First-principles data

## CF₄ (11-1) surface in C2/c
r²SCAN+rVV10 results
surface energy: 0.10 J/m2